First-principles data

## Ba2BiVO6 (Cmc21)
r²SCAN results
C44: 19.7 GPa
C55: 18.0 GPa
C66: 6.3 GPa

## MgSe2O7 (P-1)
r²SCAN results
C11: 77.9 GPa
C12: 18.8 GPa
C13: 19.3 GPa
C22: 52.5 GPa
C23: 26.2 GPa
C33: 45.0 GPa

## C4H14Cl2NO8Sm (P2_1)
r2SCAN+rVV10 results
C44: 10.2 GPa
C55: 14.2 GPa
C66: 6.4 GPa
C15: 2.2 GPa
C25: 0.0 GPa
C35: -0.7 GPa

## SnPdLa2 (Amm2)
r²SCAN results
C44: 14.7 GPa
C55: 26.7 GPa
C66: 34.6 GPa

## VSbS3 (Pnma)
r2SCAN+rVV10 results
C11: 60.6 GPa
C12: 33.0 GPa
C13: 23.4 GPa
C22: 134 GPa
C23: 23.7 GPa
C33: 53.3 GPa

## Hf4InAlC2 (P-6m2)
r²SCAN results
C11: 302 GPa
C12: 67.7 GPa
C13: 67.7 GPa
C33: 268 GPa
C44: 99.4 GPa

## Cu8Sr16O23 (P-1)
r²SCAN results
C11: 208 GPa
C12: 69.1 GPa
C13: 65.7 GPa
C22: 170 GPa
C23: 65.1 GPa
C33: 159 GPa

## Ni4NbZr4P4 (I4/m)
r²SCAN results
C16: 3.5 GPa

## Cu2U3O8(CO3)2(OH)2·4H2O (P-1)
r2SCAN+rVV10 results
C45: 5.3 GPa
C46: 12.3 GPa
C56: 14.1 GPa

## TlAlS2 (C2/c)
r2SCAN+rVV10 results
C44: 5.6 GPa
C55: 5.6 GPa
C66: 34.8 GPa
C15: -0.1 GPa
C25: -0.1 GPa
C35: -0.6 GPa

## Cu2HfTe3 (C2/m)
r²SCAN results
C44: 25.2 GPa
C55: 21.1 GPa
C66: 25.0 GPa
C15: 13.0 GPa
C25: 3.6 GPa
C35: 3.3 GPa

## KBrO4 (Pnma)
r²SCAN results
C44: 7.6 GPa
C55: 12.9 GPa
C66: 11.6 GPa

## MnSr2N2 (C2/m)
r²SCAN results
C11: 124 GPa
C12: 39.1 GPa
C13: 35.4 GPa
C22: 153 GPa
C23: 36.9 GPa
C33: 108 GPa

## pectolite (NaCa2Si3O9H)
r²SCAN results
C24: -1.4 GPa
C25: -4.3 GPa
C26: 0.4 GPa
C34: -1.2 GPa
C35: -2.8 GPa
C36: -0.4 GPa

## La7C2Bi3 (Cmmm)
r2SCAN+rVV10 results
remark: elastically unstable
C11: 110 GPa
C12: 35.4 GPa
C13: 30.0 GPa
C22: 75.2 GPa
C23: 28.4 GPa
C33: 92.2 GPa

## MoPr2B2O9 (P-1)
r²SCAN results
C11: 134 GPa
C12: 60.7 GPa
C13: 54.1 GPa
C22: 210 GPa
C23: 59.2 GPa
C33: 134 GPa